crystal & space group & theory & lattice constant a [Å] & lattice constant b [Å] & lattice constant c [Å] \\
\hline
In3Ga2P3As2 & Cm & DFT-PBE & 13.77 & 4.135 & 10.17 \\